- tetragonal Pt8Co(1 1 0) surface (I4/mmm, no. 139), t_film = 17.5 Å: r2SCAN meta-GGA (remark: doubtful: the cells may be in different spin or electronic states, so their differences needn't come from the stated change) nearest-neighbor distance averaged over all atoms 2.699 Å, height difference between the highest and lowest nuclei in the film 15.51 Å, minimum distance between any two atoms 2.663 Å
- CuP4 (P21/c): HISS theoretical band-gap energy 0.00 eV
- tetragonal FeV4S4 (I4/m, no. 87): DFT (PBEsol) density of states N(E) averaged over approximately E_F ± 0.4 eV 0.716 states/eV per atom, electron spin polarization in an energy window around E_F -3.69 %, highest spin moment of any atom 1.818 μB, enthalpy of mixing ΔH_mix from the I4/m end members V5S4 and Fe5S4 -26.90 meV per atom
- MgY5Sc4 (P4/mmm), (101) surface, 10.2 Å film: PET-OMAD-S (machine-learned potential) specific surface energy 1.05 J/m2
- monoclinic TiHfMg2P3N (C2/m, no. 12): MACE-MPA-0 (machine-learned potential) mean atomic volume 16.6 Å³ per atom
- cubic Al4Ni16Nb3Ta (P-43m, no. 215): DFT (PBEsol) (remark: doubtful: the cell and its end members may not have kept one structure) enthalpy of mixing ΔH_mix from the F-43m end members NbNi4Al and TaNi4Al -0.239 meV per atom
- monoclinic WTiHfGe6 (P2, no. 3), neutral hafnium monovacancy, 36-atom host supercell: r2SCAN+SOC density of states N(E) averaged over approximately E_F ± 0.4 eV 0.341 states/eV per atom
- tetragonal PtIr9W2 (P4/mmm, no. 123), neutral iridium monovacancy (site 1 of 4), 48-atom host supercell: HSE06 hybrid DFT density of states N(E) averaged over approximately E_F ± 0.4 eV 0.464 states/eV per atom
- L10 CoPt (P4/mmm), Si substituting for Co, 1 in 16: HSE06 hybrid DFT (remark: doubtful) net μ_spin per cell 37.08 μB
- hexagonal ZnPd5(10-10) surface (P-62m, no. 189), t_film = 8.2 Å: PET-MAD-S 1.6 (machine-learned potential) specific surface energy 1.78 J/m2
- monoclinic Pt3VSSe7 (Pm, no. 6), neutral sulfur-on-platinum antisite (site 2 of 3), 24-atom host supercell: r2SCAN+D3(BJ) average outward displacement of the defect's nearest neighbors 0.034 Å, largest displacement magnitude among host-lattice atoms 0.077 Å
- hexagonal ordered Zr0.5Ti0.5As (P63mc, no. 186): DFT (PBEsol) mean atomic volume 18.3 Å³ per atom
- tetragonal ordered Mg0.2Zn0.8Zr(1 0 1) surface (P4/mmm, no. 123), t_film = 6.5 Å: r2SCAN meta-GGA density of states N(E) averaged over approximately E_F ± 0.2 eV 0.895 states/eV per atom
- H3OBr, neutral bromine monovacancy in a sheet, 35-atom host supercell: MS-B86bl theoretical largest eigenvalue gap in the neighborhood of the Fermi level 3.366 eV, theoretical energy of the lowest unoccupied state relative to the highest occupied state 1.510 eV
- monoclinic AgYLa2 (C2/m, no. 12): r2SCAN meta-GGA density of states N(E) averaged over approximately E_F ± 0.4 eV 1.123 states/eV per atom
- GaAl3As2Sb2 (Pm): WC theoretical band-gap energy 0.65 eV
- Zn2SiO4-V (Imma), Cu substituting for Zn (site 2 of 3), 1 in 8: BEEF-vdW (remark: doubtful: it includes the strain energy of another functional's geometry) energy of substitution 2.18 eV
- cotunnite-type CaH2 (Pnma): HSE06+BSE ground-state direct-exciton binding energy 0.666 eV, E_X (lowest bright state) 4.126 eV, refractive index n at 589 nm with electron-hole interaction 2.384
- InAl3B4As8 (Cm), neutral Al-on-As antisite (site 1 of 8), 48-atom cell: HSE06 hybrid DFT density of states N(E) averaged over approximately E_F ± 0.4 eV 0.064 states/eV per atom
- hexagonal Mg3Ca4H14 (P-62m, no. 189), neutral calcium-on-magnesium antisite, vs. pure elements, 63 atoms/cell: PET-OMat-S+D3(BJ) (machine-learned potential) E_form -0.39 eV
- monoclinic Al2Cu2STe3 (C2, no. 5), phosphorus substituting for sulfur, 1-in-4 replacement: HSE06 hybrid DFT theoretical largest eigenvalue gap in the neighborhood of the Fermi level 1.841 eV, theoretical energy of the lowest unoccupied state relative to the highest occupied state 0.000 eV
- rhombohedral ordered AlP0.4Sb0.6(11-20) surface (R3m, no. 160), t_film = 6.2 Å: rMS-RPBEl ionization potential 5.09 eV
- trigonal AcLi2NaP2 (P-3m1, no. 164): PET-OMat-S (machine-learned potential) bulk modulus 48 GPa
- rhombohedral ZnPd4Sc2Y (R-3m, no. 166): PET-OMAD-S (machine-learned potential) mean atomic volume 17.5 Å³ per atom
- CuInO3 (R3m), Cl substituting for O (site 3 of 3), 1 in 21: optB88-vdW (remark: doubtful: it includes the strain energy of another functional's geometry) energy of substitution 1.30 eV
- tetragonal Al3Fe4Si (P4/mmm, no. 123): PBEsol+DMFT theoretical band-gap energy 0.00 eV
- rhombohedral NiPSe3 (nickel phosphorus triselenide) (R-3, no. 148): HSE06+D3 (remark: not the ground state) a 6.146 Å, c-axis length 20.20 Å, ρ 4.924 g/cm³, nearest-neighbor distance averaged over all atoms 2.265 Å, mean spacing of neighbouring layers 6.734 Å
- orthorhombic ordered ZnS0.625Se0.375 (Pmm2, no. 25), neutral selenium-on-sulfur antisite (site 3 of 3), 32-atom host supercell: HSE06 hybrid DFT theoretical largest eigenvalue gap in the neighborhood of the Fermi level 2.553 eV, theoretical energy of the lowest unoccupied state relative to the highest occupied state 2.553 eV
- trigonal VMo2WS8 (P3m1, no. 156), arsenic substituting for sulfur (site 4 of 8), 1-in-24 replacement: r2SCAN+D3(BJ) density of states N(E) averaged over approximately E_F ± 0.4 eV 0.158 states/eV per atom, electron spin polarization in an energy window around E_F 24.33 %, net μ_spin per cell 2.586 μB, highest spin moment of any atom 0.839 μB
- monoclinic Zn4Ba3Ge2 (C2/m, no. 12), neutral barium monovacancy (site 2 of 2), vs. pure elements, 27 atoms/cell: PET-OMAD-S (machine-learned potential) E_form 2.62 eV
- AgCu2AsSe2S2 (Fmm2): DFT (PBEsol) enthalpy of mixing ΔH_mix from the I-42m end members AgCu2AsS4 and AgCu2AsSe4 5.482 meV per atom
- BiAlTe3 (P21/m), (001) surface, 21.4 Å film: HISS+SOC theoretical minimum direct band gap 0.246 eV